Compound  Space group  Functional  Result
rhombohedral Gd₂Ru₃Al  #166  DFT-r2SCAN  weighted surface energy of the Wulff shape 1.76 J/m²; surface area fraction of the dominant form on the equilibrium crystal shape 29 %; flatness of the minimum-surface-energy crystal shape 1.02; Wulff shape elongation 1; particle sphericity from the Wulff construction 0.98; E_form (5 nm NP) -0.201 eV per atom
rhombohedral Rb₂Zn₃F₈  #166  DFT-HSE06  calculated energy band gap 6.54 eV
orthorhombic Sr₂GaSi  #38  r2SCAN+rVV10  cell volume per atom 29.1 A^3/atom
1T-NbTe₂  #164  rev-vdW-DF2  formation enthalpy -0.42 eV per atom
cubic Ca₇Ce₈CrRe₈H₄₈  #216  DFT-r2SCAN  theoretical density 6.35 g/cm³; E_hull (compound itself excluded from the hull) 7 meV per atom; cohesive energy per atom 3.65 eV per atom
orthorhombic Ca₂BiVO₆  #36  DFT-r2SCAN  formation enthalpy -2.71 eV per atom
UZrN2  R-3m  r2SCAN+rVV10  largest local moment 1.62 μB; magnetization 0.46 T; abs(P(EF)) 10 %; ferromagnetic stabilization energy relative to the lowest competing magnetic order 12 meV per magnetic atom
monoclinic CuZnGaSe₃ (010) surface  #8  DFT-r2SCAN  r²SCAN adsorption energy of O 1.997 eV; r²SCAN adsorption energy of OOH 3.64 eV; r2SCAN adsorption energy of O relative to that of OOH -1.65 eV